DFT results

tetragonal Y3Cu2Ga in P4/mmm, #123 was studied in r²SCAN, where its plasma frequency equals 3.71 eV, its rms Fermi velocity ⟨v_F²⟩^(1/2) equals 4.13 ×10⁵ m/s, its ρ0 × λ equals 16.0 ×10⁻¹⁶ Ω m², its ħω_p,min equals 3.34 eV, its maximum plasma frequency equals 3.88 eV and its best-axis ρλ equals 14.9 ×10⁻¹⁶ Ω m².
Within r²SCAN, cubic TaNbW2 in F-43m, #216 is found to have a cell volume per atom of 17 Å^3/atom.